Calculations on InP2N3 in P6/mmm, No. 191 with r²SCAN+rVV10 yield an average DOS within approximately ±0.4 eV of the Fermi level of 0.200 states/eV per atom.

With WC, we obtain for ZrCo6Ge3Si3 in P-6m2 an average DOS within approximately ±0.4 eV of the Fermi level of 0.679 states/eV per atom.